DFT results

r2SCAN meta-GGA gives B on Al's site next to a vacancy of Al in wurtzite AlN (P63mc) (charge -1, C1 symmetry) a minimum B-N bond distance at the defect site of 1.586 angstrom and a total spin magnetic moment of 2 Bohr magnetons.